First-principles data

crystal  symmetry  case  experiment  functional  result
Hf4Zr6Rh9AuSn2Bi8  P-4, #81  temperature: 900, bands: hse06, carriers: electrons, doping: 19  -  r²SCAN's bands fitted to HSE06's (with spin-orbit coupling)  E_CBM − E_VBM of the bands used (HSE06+SOC) 1.15 eV
SrHfAs2  R-3m  temperature: 300, grain: 50  -  Boltzmann equation in PET-MAD, on a structure that the potential relaxed and DFT didn't  Tr(κL)/3 at 300 K (BTE, ML interatomic potential) 4.79 W/m-K; MLIP-BTE lattice thermal conductivity κL in the best-conducting direction at 300 K 5.01 W/m-K; lattice contribution to the thermal conductivity at 300 K, minimized over direction (Boltzmann equation, ML interatomic potential) 4.35 W/m-K; highest-to-lowest directional ratio of lattice thermal conductivity κl at 300 K obtained by solving the BTE with a machine learning potential (MLP) 1.15; directionally averaged lattice thermal conductivity κL of the isotopically pure crystal at 300 K from the phonon BTE with an ML potential 4.81 W/m-K; mean ratio of phonon linewidth to phonon frequency at 300 K from the Boltzmann equation with MLIP force constants 0.93 %
Dy5Se6S  C2/m, #12  -  -  r²SCAN+rVV10  theoretical density 7.30 g/cm^3; energy relative to competing phases 2 meV/atom; electronic density of states at the Fermi level N(EF) 0.11 per eV per atom
MnAl2O4  Fd-3m  temperature: 300  -  Boltzmann equation in PET-OMat, on a structure that the potential relaxed and DFT didn't  relative coherence contribution to the lattice thermal conductivity at 300 K (BTE, machine-learned potential) 7.00 %; 4ph share of the total scattering rate of heat-carrying phonons at 300 K (phonon BTE with an ML potential) 3.0 %; Λ at κ_cum/κL = 0.5 (MLP-based phonon BTE, 300 K) 34.2 nm; a-axis lattice thermal conductivity at 300 K (BTE, machine-learned potential) 13.08 W/m-K; lattice contribution to the thermal conductivity along b at 300 K (Boltzmann transport, ML interatomic potential) 13.08 W/m-K; lattice thermal conductivity along the c axis at 300 K (BTE, MLIP) 13.08 W/m-K
Te7S2  P-3m1, #164  -  -  r²SCAN+rVV10  net spin moment 0.00 μB/atom
Si3N4  P2/m  -  Si3N4 (amorphous): band gap 5.0 eV (stoichiometric)  HSE06  calculated E_gap 5.03 eV
FePdO2  R-3m, #166  -  -  r²SCAN+U  atomic volume 11.7 A^3/atom
W5B4C3  R3m  -  -  r2SCAN  E_form -0.21 eV/atom